DFT results

In experiments on undoped MgTiO3 (geikielite, R-3), the band gap is 3.7 eV. At the HISS level, substitutional Be on the Mg site in ilmenite-type MgTiO₃ (substitution level 1/8) shows a calculated widest band gap in the vicinity of the Fermi level of 6.018 eV and a calculated gap between the highest occupied and lowest unoccupied levels of 6.018 eV. At the SevenNet-0 (machine-learned potential) level, MgPt₅Zn₄ [P4/mmm] shows an E_f of -0.61 eV atom⁻¹. At the PBEsol level, Na4H4ClF7 [Cm] shows an effective mass of electrons of 0.55 m_0. At the r2SCAN level, Co₂CuNiP₂ [P-4m2] shows a V/N of 11.0 A^3/atom.